{"formula": "rhombohedral NaSr3BiO6", "sg": "R-3c", "xc": "r2SCAN", "B/G": 1.77, "longitudinal sound velocity [km/s]": 5.10, "transverse sound velocity [km/s]": 2.89, "mean acoustic wave velocity [km/s]": 3.22, "TD [K]": 386, "minimum phonon thermal conductivity [W m⁻¹ K⁻¹]": 0.98}
{"formula": "orthorhombic Sc2MgIn3", "sg": "Cmmm", "xc": "r2SCAN", "abs(CQ) for Mg [MHz]": 5.03, "highest NQR transition frequency for Mg [MHz]": 1.37}
{"formula": "Rb3MnH8", "sg": "P63mc", "xc": "r2SCAN", "magnetic moment [Bohr magnetons per atom]": 0.17}
{"formula": "La5CuTi2O7S5", "sg": "Pnma", "lab value": "band gap = 1.9 eV", "xc": "HSE06", "calculated direct gap Eg^dir [eV]": 2.47, "calculated energy gap including spin-orbit interaction [eV]": 2.43}